DFT results

## triclinic intermetallic Pd2CuZn in P-1
r2SCAN meta-GGA results
electronic density of states near the Fermi level (within about 0.4 eV): 0.407 states/eV per atom

## Pd3CuAu2In6 in R-3
r2SCAN meta-GGA results
electronic density of states near the Fermi level (within about 0.4 eV): 0.400 states/eV per atom

## orthorhombic magnesium lanthanum palladium silicide (MgLaPdSi2) in F222
vdW-DF3-opt2 results
electronic density of states near the Fermi level (within about 0.4 eV): 0.268 states/eV per atom

## tetragonal intermetallic Pt3RhCu2Al6 in I4mm
r2SCAN meta-GGA results
electronic density of states near the Fermi level (within about 0.4 eV): 0.326 states/eV per atom
highest phonon frequency at q = 0 for the cell used in the calculation: 345.3 cm^-1

## orthorhombic intermetallic WCrMo in Fmm2
r2SCAN meta-GGA results
electronic density of states near the Fermi level (within about 0.4 eV): 0.597 states/eV per atom
highest phonon frequency at q = 0 for the cell used in the calculation: 322.6 cm^-1
WCr2–WMo2 mixing energy (I4/mmm endmembers as reference): 36.67 meV/atom

## orthorhombic tantalum phosphide (Ta3P5) in Cmcm, +1.5% isotropic strain within the (010) plane
r²SCAN+SOC results
electronic density of states near the Fermi level (within about 0.4 eV): 0.483 states/eV per atom

## triclinic Al6N2P2SbAs in P1
DFT (PBEsol) results
remark: doubtful: it relaxed to a cell whose proportions differ from the given one's by over 8%
electronic density of states near the Fermi level (within about 0.4 eV): 0.098 states/eV per atom
Voigt–Reuss–Hill shear modulus: 47.48 GPa
polycrystalline Young's modulus (Hill): 122.0 GPa
highest phonon frequency at q = 0 for the cell used in the calculation: 661.7 cm^-1
Al3NPSb–Al3NPAs mixing energy (Cm endmembers as reference): 12.14 meV/atom
νH: 0.285

## orthorhombic intermetallic YCu2Ag2Zn2 in Imm2
AM05 results
electronic density of states near the Fermi level (within about 0.4 eV): 0.427 states/eV per atom

## cubic niobium rhodium bismuth antimonide (Nb4Rh4Bi3Sb) in P-43m
HSE06 hybrid DFT results
electronic density of states near the Fermi level (within about 0.4 eV): 0.450 states/eV per atom
spin polarization near the Fermi level: 65.85 %
maximum site-projected spin moment: 1.671 μB

## monoclinic lithium selenide (LiSe8) in C2/m
HSEsol results
electronic density of states near the Fermi level (within about 0.4 eV): 0.249 states/eV per atom

## tetragonal Se (selenium) in I4/mmm
r²SCAN+D3(BJ) results
electronic density of states near the Fermi level (within about 0.4 eV): 0.436 states/eV per atom
highest phonon frequency at q = 0 for the cell used in the calculation: 396.7 cm^-1

## trigonal tungsten chromium oxide (WCr2O8) in P-3m1, in the unit cell of WMo2O8
r2SCAN meta-GGA results
electronic density of states near the Fermi level (within about 0.4 eV): 0.334 states/eV per atom

## tetragonal intermetallic AuCuIn4 in P4/mmm
HSE06 hybrid DFT results
electronic density of states near the Fermi level (within about 0.4 eV): 0.291 states/eV per atom

## A15 Mo3Ge in Pm-3n
DFT (PBEsol) results
electronic density of states near the Fermi level (within about 0.4 eV): 0.478 states/eV per atom
Voigt–Reuss–Hill shear modulus: 130.4 GPa
polycrystalline Young's modulus (Hill): 334.9 GPa
elastic constant C11: 471.9 GPa
elastic constant C12: 152.6 GPa
elastic constant C44: 113.8 GPa

## Sn4S6TeSe in Pm
DFT-LDA results
electronic density of states near the Fermi level (within about 0.4 eV): 0.111 states/eV per atom

## tetragonal scandium iron cobalt carbide (ScFeCo2C) in P4/mmm
DFT-LDA results
electronic density of states near the Fermi level (within about 0.4 eV): 0.850 states/eV per atom
spin polarization near the Fermi level: -6.63 %
maximum site-projected spin moment: 0.144 μB

## orthorhombic intermetallic MnCuPtAu in Pmmm
r2SCAN meta-GGA results
electronic density of states near the Fermi level (within about 0.4 eV): 0.230 states/eV per atom
highest phonon frequency at q = 0 for the cell used in the calculation: 237.8 cm^-1
maximum site-projected spin moment: 4.253 μB

## orthorhombic cerium iron cobalt phosphide (Ce2FeCo3P4) in C222
r2SCAN meta-GGA results
remark: doubtful
electronic density of states near the Fermi level (within about 0.4 eV): 0.720 states/eV per atom
spin polarization near the Fermi level: -33.01 %
maximum site-projected spin moment: 1.611 μB
CeFe2P2–CeCo2P2 mixing energy (I4/mmm endmembers as reference): -5.213 meV/atom

## orthorhombic ordered NbAs0.125P0.875 in Cmm2, +1.6% isotropic strain within the (010) plane
r²SCAN+SOC results
electronic density of states near the Fermi level (within about 0.4 eV): 0.240 states/eV per atom
energy difference ΔE with respect to the unstrained lattice: 7.962 meV/atom
mean in-plane stress σ∥ (positive = tensile): 4.813 GPa

## 1T-palladium ditelluride
DFT-LDA results
electronic density of states near the Fermi level (within about 0.4 eV): 0.450 states/eV per atom

## tetragonal Ru2CaGeAs in I4mm
HSE06 hybrid DFT results
electronic density of states near the Fermi level (within about 0.4 eV): 0.340 states/eV per atom

## Ge4S2Se5Te in P3m1
r²SCAN+rVV10 results
electronic density of states near the Fermi level (within about 0.4 eV): 0.263 states/eV per atom

## rhombohedral intermetallic Ir3SnPb2 in R32
WC results
electronic density of states near the Fermi level (within about 0.4 eV): 0.527 states/eV per atom

## ScTiIn in Cmcm
r2SCAN meta-GGA results
electronic density of states near the Fermi level (within about 0.4 eV): 0.511 states/eV per atom
spin polarization near the Fermi level: 49.75 %
highest phonon frequency at q = 0 for the cell used in the calculation: 242.5 cm^-1
maximum site-projected spin moment: 1.578 μB